First-principles data

GGA-PBEsol predicts that ZnInGaTe₄ (C2, No. 5) (remark: doubtful: it relaxed to a cell whose proportions differ from the given one's by over 8%) has a formation energy of -0.32 eV/atom. DFT-LDA gives K₅AuPBi (P6₃mc, No. 186) a formation energy of -0.42 eV/atom. MS2 predicts that a sheet of CuF2 (remark: doubtful: it includes the strain energy of another functional's geometry) has a formation energy of -1.44 eV/atom. revPBE predicts that GaAl₂H₉ (P3̄m1, No. 164) (remark: doubtful: it includes the strain energy of another functional's geometry) has a formation energy of 0.16 eV/atom.